Computed values

Mo2TiTe6 in R-3, no. 148, on the lattice of Hf2TiTe6; LDA+SOC; density of states within about 0.2 eV of the Fermi energy 0.936 states/eV per atom; maximum atom-resolved spin moment 0.001 μ_B
Be3Hg2ZnS6 in P3m1, no. 156, -2.4% biaxial strain in the (0001) plane; HSE; theoretical bandgap energy 0.78 eV
AgInAl3 in I4mm; HSE; ω_max(Γ) of the simulation cell 363.6 1/cm
YPb2SbO6 in C2/m, +3% shear strain between [001] and [010]; MACE-MPA-0 (machine-learned potential); E_strained − E_unstrained 2.428 meV/atom; shear stress 1.750 GPa